C11b MoSi2(110) / 4 atomic planes of bcc W(110) / C11b MoSi2(110) junction, bottom-to-top order, 4:10:4 commensurate interface supercell (surface cells per layer), max. strain 0.7%, layer-to-layer twist of close-packed rows 4°, then 4° / r²SCAN (remark: this method missed its lab check; an idealized interface) / work of adhesion of the interface between W and the upper MoSi<sub>2</sub> 4.50 J m-2
N-terminated rock-salt TaN(111) / CsCl-type NiAl(110) junction, layers listed bottom to top, 11:8 commensurate supercell, up to 1.8% strain, close-packed directions misaligned by 8° between successive crystals / RPBE (remark: the same calculation in r2SCAN missed its lab check; an idealized interface; a layer is distorted or partly rebuilt; counted to the lower form of the bare face) / work of adhesion (WoA) at the bottom TaN/top NiAl interface 0.95 J m-2
fcc Ir(111) / Ir2Si-terminated MnP-type IrSi(101) junction, bottom-up layer order, 12:3 surface-cell ratio, up to 1.8% applied strain, close-packed rows parallel / r²SCAN (remark: this method missed its lab check; an idealized interface) / Ir/IrSi work of adhesion, Ir lower and IrSi upper 3.77 J m-2
L10 TiAl(101) / 7 atomic planes of N-terminated rock-salt TiN(111) / L10 TiAl(101) junction, stacked bottom to top, 2:4:2 surface unit cells, max. strain 4%, parallel close-packed directions, aligned electrodes / RPBE (remark: the same calculation in r2SCAN missed its lab check; an idealized interface) / work of adhesion of the top TiAl on TiN 4.88 J m-2